Computed values

Task: estimate the r²SCAN result for RhIr2 in C2/m, No. 12.
Answer: depth of absorption at 30.4 nm by TDDFT 13.0 nm, depth of absorption at 58.4 nm by TDDFT 3.5 nm, reflectance at 30.4 nm by TDDFT 3.12 % and reflectance at 58.4 nm by TDDFT 30.1 %

Q: What does r²SCAN give for WReB4 in Pmm2, No. 25?
A: The depth of absorption at 30.4 nm by TDDFT is 29.7 nm, the depth of absorption at 58.4 nm by TDDFT is 5.5 nm, the reflectance at 30.4 nm by TDDFT is 0.58 % and the reflectance at 58.4 nm by TDDFT is 46.5 %.

Q: What does r²SCAN give for V12Al3C8 in P6_3/mcm, No. 193?
A: The depth of absorption at 30.4 nm by TDDFT is 21.8 nm, the depth of absorption at 58.4 nm by TDDFT is 8.4 nm, the reflectance at 30.4 nm by TDDFT is 0.32 % and the reflectance at 58.4 nm by TDDFT is 15.0 %.

Task: estimate the r²SCAN result for AlBS3 in C2/m, No. 12.
Answer: depth of absorption at 30.4 nm by TDDFT 287.0 nm, depth of absorption at 58.4 nm by TDDFT 19.8 nm, reflectance at 30.4 nm by TDDFT 0.21 % and reflectance at 58.4 nm by TDDFT 8.7 %

Task: estimate the r²SCAN result for 3C-SiC.
Answer: depth of absorption at 30.4 nm by TDDFT 49.5 nm, depth of absorption at 58.4 nm by TDDFT 9.7 nm, reflectance at 30.4 nm by TDDFT 0.80 % and reflectance at 58.4 nm by TDDFT 44.9 %

Task: estimate the r²SCAN result for WRe8C in R3m, No. 160.
Answer: depth of absorption at 30.4 nm by TDDFT 31.4 nm, depth of absorption at 58.4 nm by TDDFT 4.2 nm, reflectance at 30.4 nm by TDDFT 0.27 % and reflectance at 58.4 nm by TDDFT 47.9 %

Task: estimate the r²SCAN result for Re14RuOs in P3m1, No. 156.
Answer: depth of absorption at 30.4 nm by TDDFT 37.3 nm, depth of absorption at 58.4 nm by TDDFT 3.9 nm, reflectance at 30.4 nm by TDDFT 0.29 % and reflectance at 58.4 nm by TDDFT 49.6 %

Task: estimate the r²SCAN result for NaCl-type ScS.
Answer: depth of absorption at 30.4 nm by TDDFT 11.2 nm, depth of absorption at 58.4 nm by TDDFT 13.6 nm, reflectance at 30.4 nm by TDDFT 1.3 % and reflectance at 58.4 nm by TDDFT 18.8 %